{"formula": "SrMg2CdH8", "sg": "P-3m1, no. 164", "xc": "optB88-vdW", "hole mass (harmonic mean over directions) [m_e]": 1.605}
{"formula": "CsPbCl2Br perovskite", "sg": "P4/mmm, no. 123", "case": "-1% uniaxial strain along [100]", "xc": "SCAN", "hole mass (harmonic mean over directions) [m_e]": 0.174}
{"formula": "CdTiO3", "sg": "Imma", "case": "on the lattice of ZnTiO3", "xc": "LDA", "hole mass (harmonic mean over directions) [m_e]": 1.584}
{"formula": "SnSe", "case": "sheet", "xc": "GGA-PBE", "hole mass (harmonic mean over directions) [m_e]": 0.144}